Computed values

TiO(OH)2 in Cm by r2SCAN+rVV10 → energy of formation -2.17 eV per atom
BaBiTa2N5 in No. 38 by r2SCAN → energy of formation -0.78 eV per atom
Cs2PoO3 in No. 173 by r2SCAN → energy of formation -1.40 eV per atom
K4MgH6 in No. 167 by r2SCAN+rVV10 → energy of formation -0.32 eV per atom
Ra3Ba2Zr3O11 in P4/mmm by PBEsol → energy of formation -3.17 eV per atom
COS in No. 160 by rev-vdW-DF2 → energy of formation -0.52 eV per atom
Ca2AsH in No. 166 by PBE → energy of formation -0.79 eV per atom
Ba2ZnSb2 in Ibam by r2SCAN+rVV10 → energy of formation -1.07 eV per atom
RbFeCl3 in No. 38 by r2SCAN+rVV10 → energy of formation -1.66 eV per atom
LaCuS2 in P21/c by r2SCANh → energy of formation -1.76 eV per atom
Cu2ZnSiTe4 in No. 7 by r2SCAN → energy of formation -0.23 eV per atom
Fe3AlO6 in R3m by r2SCAN → energy of formation -2.00 eV per atom